bare (101̄0) surface of GaN, ordered monolayer of the carboxylic acid C13H10O2 (R-COOH → RCOO* + H*, R = biphenyl-4-yl, H* on a surface anion), Γ = 3.04 molecules nm⁻², 1/cell; r2SCAN+rVV10 on rev-vdW-DF2 geometries (remark: not checked against measurements); SAM formation energy per molecule vs the unfunctionalized surface and gas-phase precursor (negative if exothermic) -4.44 eV